Relaxed structures from a DFT study of a Si dangling bond (backed by three Si) near the interface of HfO2 on Si(001)

They can include metastable forms and reference structures, such as a clean host or a free molecule. Learned potentials proposed many of the starting structures, and made any amorphous part.

A reaction's end (H7Hf39NO90Si104), relaxed in r2SCAN:
241
Lattice="10.8885 0 0 0 10.8885 0 -0.3885 -0.5417 31.6355" pbc="T T T"
O 1.313 9.366 0.161
O 1.136 4.173 0.26
Si 7.625 8.421 0.409
Si 0.155 10.51 0.39
Si 5.347 10.741 0.441
Si 2.39 3.139 0.545
Si 10.865 5.285 0.642
Si 5.756 5.056 0.741
Si 2.377 8.244 0.704
Si 7.306 3.235 0.846
Si 1.218 1.36 1.67
Si 9.314 9.523 1.698
Si 6.47 1.355 1.908
Si 9.264 4.093 1.887
Si 6.658 6.852 1.913
Si 3.902 9.543 1.886
Si 3.925 4.168 1.957
Si 1.128 6.792 2.008
Si 7.993 0.015 3.13
Si 10.687 2.656 3.12
Si 2.521 0.058 3.178
Si 5.25 8.174 3.247
Si 10.6 8.197 3.216
Si 5.157 2.704 3.315
Si 2.553 5.486 3.316
Si 8.012 5.509 3.294
Si 9.333 1.353 4.54
Si 1.149 4.048 4.54
Si 1.133 9.565 4.53
Si 6.641 9.554 4.545
Si 6.596 4.101 4.584
Si 3.89 6.851 4.647
Si 3.827 1.351 4.651
Si 9.349 6.839 4.657
Si 5.263 -0.003 5.93
Si 10.674 0.007 5.928
Si 7.978 2.726 5.912
Si 10.724 5.436 5.936
Si 2.492 8.211 5.936
Si 2.482 2.731 5.97
Si 5.246 5.454 5.968
Si 7.959 8.2 5.957
Si 1.132 1.363 7.307
Si 6.616 1.366 7.296
Si 3.873 4.088 7.32
Si 9.34 4.085 7.277
Si 1.176 6.807 7.313
Si 6.611 6.828 7.306
Si 3.887 9.538 7.287
Si 9.329 9.54 7.318
Si 2.527 0.011 8.631
Si 7.991 5.459 8.626
Si 7.966 0.006 8.68
Si 5.251 2.72 8.664
Si 10.682 2.734 8.659
Si 2.532 5.453 8.693
Si 5.231 8.168 8.654
Si 10.687 8.163 8.667
Si 3.866 1.353 10.017
Si 9.339 1.379 10.023
Si 1.158 4.074 10.042
Si 6.637 4.111 9.983
Si 3.913 6.805 10.046
Si 9.334 6.786 10.031
Si 1.193 9.529 9.995
Si 6.581 9.52 10.028
Si 10.739 0.019 11.343
Si 5.207 -0.008 11.386
Si 2.523 2.706 11.402
Si 7.995 2.777 11.352
Si 5.286 5.425 11.384
Si 10.702 5.438 11.412
Si 7.925 8.117 11.368
Si 2.542 8.178 11.373
Si 6.564 1.452 12.632
Si 9.339 9.519 12.592
Si 3.921 4.058 12.732
Si 1.226 6.793 12.732
Si 1.176 1.348 12.799
Si 9.348 4.083 12.799
Si 6.606 6.753 12.814
Si 3.865 9.509 12.795
Si 7.974 0.071 13.812
Si 10.673 8.168 13.962
Si 5.256 2.717 14.138
Si 2.635 5.438 14.103
Si 5.202 8.106 14.149
Si 2.527 -0.008 14.196
Si -0.142 2.749 14.175
Si 7.981 5.391 14.21
Si 6.674 9.612 15.149
Si 9.228 1.34 15.309
Si 9.46 6.78 15.416
Si 1.109 9.435 15.431
Si 1.304 4.109 15.521
Si 3.953 1.319 15.567
Si 6.586 4.038 15.61
Si 3.913 6.743 15.651
Si 8.1 8.354 16.429
Si 10.315 -0.276 16.555
Si 5.546 -0.003 16.748
Si 0.332 5.88 16.723
Si 1.972 7.638 16.667
Si 7.671 2.308 16.797
Si 2.906 2.975 16.894
Si 5.14 5.216 17.11
O 9.166 9.497 17.192
O 6.623 1.123 17.332
O 6.959 7.656 17.312
O 4.027 4.029 17.577
O 10.583 0.426 18.02
H 8.367 2.854 17.987
O 4.999 9.895 17.951
H 2.147 8.072 18.071
O -0.012 5.417 18.231
O 2.354 2.328 18.29
O 5.741 5.758 18.536
Hf 5.985 7.992 19.04
Hf 9.23 10.219 19.307
O 7.735 8.956 19.393
Hf 0.998 1.385 19.456
O 1.679 10.285 19.524
O 3.917 7.882 19.563
Hf 3.683 9.989 19.689
O 10.572 2.824 19.773
O 8.577 6.13 19.834
O 8.081 0.885 19.878
O 4.325 1.054 19.922
O 5.977 3.001 20.019
Hf 10.116 4.842 19.966
Hf 3.937 3.162 20.18
O 10.131 8.726 20.283
Hf 6.839 4.946 20.441
O 2.486 4.55 20.47
O 5.508 9.723 20.6
O 8.506 3.758 20.652
O 10.49 0.362 20.777
Hf 6.241 0.908 20.762
O 6.53 7.123 20.757
O 4.823 5.051 21.037
O 2.088 1.957 21.058
Hf 3.342 6.608 21.12
Hf 8.407 7.836 21.171
Hf 9.213 1.993 21.375
O 0.357 5.255 21.536
Hf 0.868 9.557 21.46
O 1.528 7.624 21.56
O 2.96 10.049 21.617
O 7.668 9.848 21.867
O 7.316 1.93 22.183
O 4.051 2.871 22.215
Hf 1.677 3.794 22.277
O 4.429 7.66 22.315
O 9.152 6.32 22.407
O -0.213 2.806 22.548
O 6.912 4.911 22.491
O 5.258 0.448 22.63
Hf 3.215 0.844 22.727
Hf 5.733 9.087 22.726
O 10.202 8.707 22.831
O 3.041 5.437 22.907
Hf 0.173 6.739 22.991
O 1.09 -0.267 23.241
Hf 5.016 4.523 23.195
O 7.443 7.936 23.252
O 9.228 0.75 23.397
O 2.06 2.234 23.666
Hf 8.648 9.723 23.721
Hf 7.86 5.98 24.016
Hf 0.225 1.455 24.064
Hf 6.824 1.463 24.101
O 0.883 5.023 24.052
O 1.65 7.719 24.323
O 5.928 3.201 24.399
O 6.716 10.334 24.396
O 3.323 -0.267 24.487
O 5.758 5.967 24.504
O 5.008 8.569 24.736
O 9.958 6.627 24.841
Hf 2.631 5.99 24.932
O 3.677 4.247 25.024
O 8.569 4.38 25.206
Hf 1.687 9.55 25.257
O 0.298 2.839 25.515
O 5.208 1.277 25.601
O 8.899 9.575 25.709
O 0.741 0.36 25.765
O 8.023 1.495 25.773
Hf 10.54 4.772 25.78
O 7.682 7.008 25.846
Hf 4.811 10.239 25.887
Hf 5.703 7.23 26.085
Hf 4.465 2.997 26.291
O 1.439 5.635 26.534
O 3.682 6.824 26.466
Hf 9.443 7.705 26.597
O 0.382 8.67 26.737
O 3.084 9.459 26.779
Hf 7.852 3.28 26.877
O 5.979 4.176 26.885
O 6.271 9.181 27.035
Hf 8.058 -0.162 27.296
Hf 0.581 1.801 27.306
O 2.64 2.639 27.258
O 9.832 3.334 27.355
O 9.921 5.925 27.523
O 4.543 0.28 27.937
O 9.873 0.483 27.862
O 7.179 1.687 28.051
Hf 2.345 6.63 28.108
O 6.154 6.726 28.103
O 8.943 8.874 28.221
O 1.483 0.186 28.53
O 3.745 5.284 28.616
O 7.836 4.337 28.724
Hf -0.026 9.692 28.682
O 4.799 2.931 28.796
Hf 3.164 9.902 28.797
Hf 5.889 4.884 28.881
O 0.733 2.936 28.982
O 1.68 8.433 29.004
Hf 2.651 3.582 29.098
Hf 10.166 4.509 29.093
O 6.991 -0.465 29.187
O 1.288 5.31 29.191
Hf 6.403 8.465 29.165
Hf 5.676 1.138 29.266
O 4.432 8.441 29.275
H 9.299 1.801 29.461
N 9.43 2.556 30.131
O 7.476 7.375 30.527
O 10.234 10.282 30.501
H 8.554 2.667 30.62
O 4.447 -0.007 30.652
H 10.129 2.218 30.783
O 2.807 2.491 30.777
O 5.351 4.891 30.803
O 9.859 5.309 30.905
H 6.926 2.318 30.983
H 2.644 7.006 31.198
O 6.097 9.07 31.627

A reaction's end (H7Hf39NO90Si104), relaxed in r2SCAN:
241
Lattice="10.8885 0 0 0 10.8885 0 -0.3885 -0.5417 31.6355" pbc="T T T"
H 8.375 0.64 0.241
O 1.379 9.334 0.167
O 1.178 4.134 0.274
Si 7.643 8.398 0.381
Si 0.201 10.447 0.407
Si 5.367 10.733 0.426
Si 2.404 3.073 0.538
Si 5.835 4.986 0.743
Si 10.852 5.173 0.652
Si 2.43 8.2 0.704
Si 7.441 3.2 0.803
Si 1.242 1.31 1.68
Si 9.352 9.459 1.706
Si 6.53 1.345 1.881
Si 3.972 4.109 1.926
Si 6.7 6.813 1.898
Si 3.946 9.511 1.887
Si 9.306 4.03 1.968
Si 1.141 6.736 1.961
Si 8.026 -0.027 3.122
Si 2.557 0.015 3.182
Si 10.739 2.601 3.16
Si 5.294 8.136 3.239
Si 10.639 8.136 3.213
Si 5.208 2.669 3.302
Si 2.584 5.438 3.274
Si 8.052 5.488 3.312
Si 1.201 4.01 4.545
Si 1.163 9.519 4.526
Si 6.679 9.515 4.544
Si 3.873 1.316 4.642
Si 9.363 1.301 4.551
Si 6.629 4.072 4.583
Si 3.915 6.806 4.621
Si 9.389 6.805 4.675
Si 5.298 -0.04 5.927
Si 10.706 -0.041 5.932
Si 8.009 2.689 5.91
Si 10.763 5.393 5.94
Si 2.526 8.167 5.926
Si 2.53 2.694 5.971
Si 5.27 5.421 5.96
Si 7.996 8.171 5.963
Si 1.165 1.328 7.3
Si 6.646 1.333 7.296
Si 9.372 4.048 7.276
Si 3.907 4.056 7.324
Si 1.209 6.772 7.313
Si 6.637 6.796 7.299
Si 3.916 9.5 7.279
Si 9.359 9.506 7.329
Si 2.556 -0.025 8.626
Si 8.017 5.426 8.62
Si 7.994 -0.023 8.684
Si 5.282 2.688 8.666
Si 10.713 2.698 8.657
Si 2.561 5.42 8.695
Si 5.259 8.136 8.652
Si 10.718 8.127 8.67
Si 3.89 1.322 10.013
Si 9.365 1.351 10.025
Si 1.182 4.044 10.041
Si 6.664 4.082 9.984
Si 3.939 6.777 10.046
Si 9.357 6.754 10.028
Si 1.219 9.5 9.995
Si 6.604 9.491 10.027
Si -0.126 -0.009 11.344
Si 5.229 -0.036 11.385
Si 2.546 2.676 11.4
Si 8.021 2.75 11.354
Si 5.309 5.397 11.385
Si 10.723 5.409 11.411
Si 7.948 8.088 11.366
Si 2.566 8.15 11.374
Si 6.583 1.427 12.632
Si 9.357 9.493 12.591
Si 3.94 4.032 12.731
Si 1.244 6.769 12.731
Si 1.197 1.323 12.799
Si 9.368 4.059 12.801
Si 6.627 6.728 12.813
Si 3.886 9.485 12.795
Si 7.99 0.044 13.812
Si 10.691 8.146 13.962
Si 5.274 2.694 14.139
Si 2.648 5.413 14.101
Si 5.222 8.083 14.147
Si 2.546 -0.031 14.197
Si -0.124 2.725 14.174
Si 7.999 5.368 14.213
Si 6.686 9.592 15.155
Si 9.241 1.32 15.305
Si 9.473 6.763 15.417
Si 1.124 9.417 15.432
Si 1.314 4.09 15.522
Si 3.966 1.302 15.569
Si 6.598 4.02 15.613
Si 3.925 6.724 15.645
Si 8.116 8.339 16.434
Si 10.331 10.601 16.555
Si 0.342 5.865 16.723
Si 1.986 7.619 16.665
Si 5.555 -0.019 16.752
Si 7.684 2.289 16.795
Si 2.914 2.959 16.895
Si 5.144 5.201 17.106
O 9.183 9.484 17.198
O 6.639 1.102 17.334
O 6.98 7.645 17.327
O 4.031 4.017 17.573
O 10.591 0.429 18.017
H 8.385 2.834 17.984
O 5.001 9.884 17.96
H 2.163 8.052 18.069
O -0.011 5.416 18.234
O 2.355 2.318 18.291
O 5.733 5.754 18.534
Hf 5.968 7.997 19.029
Hf 9.229 10.229 19.298
O 7.711 8.985 19.399
Hf 0.993 1.397 19.46
O 1.668 10.29 19.535
O 3.902 7.879 19.573
Hf 3.67 9.992 19.698
O 10.575 2.84 19.782
O 8.574 6.151 19.837
O 8.085 0.897 19.87
O 4.332 1.052 19.927
O 5.972 3.012 20.015
Hf 10.111 4.859 19.971
Hf 3.944 3.159 20.207
O 10.11 8.741 20.296
Hf 6.823 4.951 20.432
O 2.481 4.549 20.485
O 5.481 9.712 20.615
O 8.5 3.776 20.652
O 6.512 7.124 20.737
O 10.485 0.376 20.774
Hf 6.249 0.873 20.763
O 2.089 1.965 21.07
O 4.813 5.052 21.054
Hf 3.337 6.61 21.134
Hf 8.377 7.846 21.155
Hf 9.205 2.006 21.373
O 0.349 5.283 21.542
Hf 0.856 9.58 21.47
O 1.522 7.646 21.575
O 2.948 10.068 21.63
O 7.606 9.915 21.876
O 7.298 1.94 22.165
O 4.064 2.866 22.245
Hf 1.658 3.81 22.281
O 4.416 7.667 22.324
O 9.139 6.356 22.405
O 6.9 4.951 22.483
O 5.24 0.454 22.639
O -0.228 2.832 22.551
Hf 3.194 0.866 22.743
O 10.186 8.742 22.843
Hf 5.689 9.115 22.752
O 3.04 5.426 22.934
Hf 0.163 6.772 22.995
Hf 5.026 4.521 23.226
O 7.415 7.975 23.229
O 1.072 -0.241 23.253
O 9.233 0.768 23.353
O 2.033 2.261 23.679
Hf 8.619 9.767 23.694
Hf 7.831 6.023 23.999
Hf 0.201 1.483 24.079
Hf 6.773 1.495 24.073
O 0.864 5.045 24.056
O 1.644 7.726 24.344
O 6.051 3.28 24.413
O 6.683 10.363 24.444
O 3.288 -0.251 24.491
O 5.715 6.011 24.498
O 9.935 6.668 24.829
O 4.958 8.605 24.75
Hf 2.624 5.982 24.948
O 3.673 4.227 25.096
O 8.55 4.442 25.191
Hf 1.651 9.577 25.257
O 5.101 1.355 25.532
O 0.235 2.866 25.533
O 8.037 1.537 25.701
O 8.885 9.623 25.682
O 0.706 0.4 25.79
Hf 10.512 4.812 25.758
O 7.644 7.053 25.828
Hf 4.772 10.296 25.896
Hf 5.668 7.271 26.086
Hf 4.366 2.976 26.428
O 1.406 5.663 26.544
O 3.663 6.82 26.496
Hf 9.4 7.776 26.559
O 0.349 8.7 26.731
Hf 7.768 3.305 26.786
O 3.045 9.473 26.773
O 5.912 4.216 26.884
O 6.238 9.214 27.032
Hf 7.998 -0.125 27.249
Hf 0.456 1.833 27.349
O 2.476 2.713 27.335
O 9.744 3.393 27.349
O 9.879 5.999 27.499
O 4.469 0.345 27.903
O 9.792 0.511 27.871
O 7.015 1.694 27.879
Hf 2.316 6.69 28.111
O 6.119 6.756 28.108
O 8.887 8.906 28.197
O 1.423 0.232 28.526
O 4.692 2.972 28.729
O 7.791 4.304 28.735
O 3.655 5.324 28.726
Hf -0.066 9.723 28.663
Hf 3.135 9.961 28.787
Hf 5.81 4.918 28.857
Hf 10.092 4.636 29.006
O 1.647 8.474 28.994
O 0.509 2.983 29.087
O 6.95 -0.409 29.155
Hf 2.487 3.63 29.151
O 1.178 5.383 29.176
O 4.402 8.488 29.238
Hf 6.382 8.511 29.162
Hf 5.66 1.214 29.284
H 7.52 3.104 30.134
O 7.503 7.392 30.486
O 10.262 10.203 30.515
O 4.451 0 30.645
H 8.01 1.611 30.553
N 7.247 2.274 30.687
O 2.766 2.44 30.732
O 5.43 4.813 30.799
O 9.736 5.066 30.911
H 8.233 -0.172 31.226
H 2.7 6.975 31.189
O 6.089 9.033 31.587
